compound	system	functional	remark	computed band gap (counting any defect levels) [eV]
Ca-Ti co-doped h-BN-like Al0.67Sc0.33N (4.17% Ca, 4.17% Ti of cation sites), constrained to be planar	σ = 0, single SQS configuration, Al28Sc16Ti2Ca2N48	HSE06 on r2SCAN+rVV10 geometries	this method missed its lab check	2.2